Compound	Symmetry	Functional	Remark	Density of electronic states g(E) within roughly 0.4 eV on either side of the Fermi level [states/eV per atom]
trigonal ordered Si0.5Sn0.5	P3m1	PBE	doubtful	0.148